Computed values

* 4H-silicon carbide, complex of a hydrogen interstitial and carbon on the silicon site (H<sub>i</sub>–C<sub>Si</sub>), 4H polytype, charge 0, Cs symmetry, local vibrational mode: the 2nd highest of 5, a bend or wag of H across its bond to C: r²SCAN fractional contribution of the defect's hydrogen atom to the kinetic energy of the mode 0.65, fractional contribution to the mode kinetic energy from a C neighbour 1.10 Å away from the H of the defect 0.23, fractional contribution of the defect's carbon atom to the kinetic energy of the mode 0.02, angle between the c axis and the displacement of the defect H atom 20 °
* β-silicon nitride in #176, complex of a hydrogen interstitial and silicon-site phosphorus (H<sub>i</sub>–P<sub>Si</sub>), charge -2, C1 symmetry, local vibrational mode: the highest of 2, mainly a stretch of N-H: r²SCAN fractional contribution of the defect's hydrogen atom to the kinetic energy of the mode 0.93, normalized kinetic energy distribution (KED) weight in the mode for a neighboring N atom 1.02 Å away from the defect's H 0.07, angle between the c axis and the displacement of the defect H atom 77 °
* zinc oxide (ZnO), hydrogen interstitial (H<sub>i</sub>), charge +1, C3v symmetry, local vibrational mode: the 3rd highest of 3, mostly of atoms other than the defect's H, in a phonon gap: r²SCAN normalized kinetic energy distribution (KED) weight in the mode for a neighboring O atom 0.97 Å away from the defect's H 0.65, fractional contribution of the defect's hydrogen atom to the kinetic energy of the mode 0.04
* silicon (Si), complex of a hydrogen interstitial and a substitutional gold impurity (H<sub>i</sub>–Au<sub>Si</sub>), charge +1, C1 symmetry, local vibrational mode: the 2nd highest of 2, mainly a stretch of Si-H: r²SCAN (remark: less sure, as it changed much in a smaller cell) fractional contribution of the defect's hydrogen atom to the kinetic energy of the mode 0.95, fractional contribution to the mode kinetic energy from a Si neighbour 1.67 Å away from the H of the defect 0.04, tilt of the defect H atom's oscillation direction away from ⟨100⟩ 24 °